Simulation summary

formula	space group	case	theory	remark	result
Li2AuSn2	I41/amd	(001) surface, 19.6 Å film	r2SCAN+SOC	doubtful: it includes the strain energy of another functional's geometry	surface energy per unit area 0.96 J m⁻²
TiCoNiAl5	I4mm	-	LDA	-	DOS within ~0.4 eV of E_F 0.428 states/eV per atom
Hf4ZnN3	P63/mmc	-	r2SCAN+rVV10	-	DOS within ~0.4 eV of E_F 0.316 states/eV per atom
MgB2S4(100) slab	I4/m	film 13.5 angstroms in thickness	PBEsol+D3	doubtful: it includes the strain energy of another functional's geometry	surface energy per unit area 0.61 J m⁻²
Nb10Sn7	P-31m	-	PBEsol	-	DOS within ~0.4 eV of E_F 0.653 states/eV per atom
ScIn2AlN4(100) slab	I-4	film 9.6 angstroms in thickness	MS0	-	calculated energy band gap 0.30 eV
Sc4CSe3	Cmmm	-	LDA	-	formation energy from the elements -1.58 eV atom⁻¹
Sr2YCu3O6	-	(101) film, about 11 Å thick (on the ordered crystal's own axes), with Ag for the outermost Cu	HSE06	doubtful	DOS within ~0.2 eV of E_F 0.141 states/eV per atom
Hf2VSe3Te3	Cm	ultrathin sheet, 1L	r2SCAN+D3(BJ)	-	mean NN distance 2.672 Å; geometric thickness (center to center of the outermost atoms) 3.620 Å; a-axis lattice constant 3.759 Å; b-axis lattice constant 19.46 Å
NbFe2Pd	P4/mmm	neutral antisite niobium on the palladium sublattice (NbPd), simulation box of 32 atoms	r2SCAN	-	DOS within ~0.4 eV of E_F 0.676 states/eV per atom; spin polarisation near the Fermi level -57.80 %; total spin magnetic moment of the cell 26.1 μ_B; maximum local spin moment 2.430 μ_B
Ba3Pd2Ag7	R-3m	-	PBEsol	-	DOS within ~0.4 eV of E_F 0.454 states/eV per atom; modulus of rigidity (Hill average) 21.46 GPa; E_VRH 57.96 GPa; elastic stiffness constant C11 93.93 GPa; elastic stiffness constant C12 53.23 GPa; elastic stiffness constant C13 47.87 GPa
BaY2O4	Cmcm	neutral O vacancy (next to 3 Y), 28-atom cell, from the pure elements	PBEsol	-	ΔE_f 6.72 eV